Computed values

[HSE] Cr3Ge (Pm-3n, no. 223), Pd_Ge, 25% Pd: electronic DOS in a window of about ±0.4 eV centered on the Fermi energy = 0.505 states/eV per atom
[r²SCAN] Zr2MoB6 (P6/mmm, no. 191), V_Zr^0, 27-atom cell: electronic DOS in a window of about ±0.4 eV centered on the Fermi energy = 0.283 states/eV per atom